Simulation summary

| crystal | space group | case | functional | work function [eV] |
|---|---|---|---|---|
| monoclinic La$_{6}$NSe$_{3}$S$_{2}$ | C2/m, monoclinic | (010)-oriented surface, 12.3 Å thick film | HSE06 hybrid DFT | 2.52 |